Calculated properties

a-SiO2 (4.1 OH/nm²), reaction MoF6 → MoF5* + F* at a full inhibitor layer of acetic acid (bound by AcOH + OH* → C2H3O2* + H2O; 3.4 per nm²), less one molecule per cell,, surface cell area 1.45 nm² by rev-vdW-DF2//r2SCAN+rVV10 (remark: not checked against measurements; an unconfirmed saddle; one patch of a glass that a learned potential made; the slab has a lower form) -> apparent activation energy relative to the separated reactants 1.04 eV, surface reaction barrier starting from the adsorbed state 1.12 eV